Calculated properties

C_Si defect near the polar-face SiO$_2$/4H-SiC interface, 3.2 Å into the 4H-SiC from interface 1, the Si face, (0001), of 4H-SiC against SiO2, at a site bonded to 4 C; r²SCAN (remark: one site in one model; the same calculation in HSE06 missed its lab check); U_eff = E(q+1) + E(q−1) − 2E(q) at q = 0 3.28 eV
CaF$_2$ (Fm$\bar{3}$m), oxygen–hydrogen complex (O$_{\mathrm{F}}$–H$_{\mathrm{i}}$), in its lowest form at each charge; HSE (remark: the supercell may bias an open shell's anisotropy; not checked against measurements); lowest principal elastic dipole moment at charge +1 and E$_F$ = E$_v$ (positive sign: defect expands the lattice) 0.9 eV; middle eigenvalue of the elastic dipole tensor, charge state +1, E$_F$ at the valence band maximum (positive for lattice expansion) 3.3 eV; P$_1$ in the +1 charge state for E$_F$ = E$_v$ (elastic dipole principal values ordered P$_1$ ≥ P$_2$ ≥ P$_3$, positive for dilatation of the crystal) 8.0 eV
bare TiN(100), surface Ti atom (bonded to 5 N, and to O of the adsorbate; level with the adsorbate-free surface's top heavy atom; one of 2 alike) beside reacted HCOOH (split into CHO2 (on Ti) and H (on N)), coverage 0.86 per nm²; r2SCAN on r2SCAN+rVV10 geometries (remark: other products may be lower); Q$_{Bader}$ of Ti (ground state) 1.91 e; QTAIM charge of Ti in the presence of the core hole, including the hole's charge 1.53 e
CH$_2$C(CH$_2$)NC* fragmentation step giving CH$_2$CCH$_2$* + CN* on a NiSi(111) slab with an Ni/Si mixed termination; optB88-vdW//rev-vdW-DF2 (remark: the same calculation in rev-vdW-DF2 missed its lab check); activation energy (E$_a$) relative to the adsorbed reactant state 0.81 eV
titanium at the Σ9 (114)[1$\bar{1}$0] symmetric tilt grain boundary in bcc molybdenum, one solute atom per 0.84 nm²; GGA-PBEsol (remark: the same calculation in r2SCAN missed its lab check); solute segregation energy to the lowest-energy site from a substitutional site in bulk Mo (negative if bound) -0.20 eV
gaseous SiH2MeCl, name: chloro(methyl)silane; B2GP-PLYP-D3(BJ)//ωB97X-D3(BJ) (remark: the ion is at best metastable); adiabatic electron affinity E$_{ea}$ -0.62 eV
diamond cubic Si (Fd-3m), interstitial Sc, net spin 2 μB at charge +1 and 3 μB at charge 0; HSE (remark: the spin is unsure; such energies were too low in their lab check); vertical transition energy for radiative electron capture, initial charge state +1 0.16 eV; vertical optical transition energy for electron ionization at q = 0 0.27 eV; E$_{em}$^vert (h⁺ capture, initial q = 0) 0.87 eV; vertical excitation energy from the VBM to the defect level, initial charge state +1 0.98 eV
neutral C atom interacting with a neutral Ni atom in vacuum, lowest electronic state found, classical scattering by the repulsive part of the potential, by centre-of-mass energy; scalar-relativistic MP2 (remark: not checked against measurements; far from CCSD(T), as second order isn't enough); transport cross section at 100 eV 1.78 Å²; transport cross section at 300 eV 1.06 Å²; transport cross section at 1000 eV 0.508 Å²; transport cross section at 3000 eV 0.209 Å²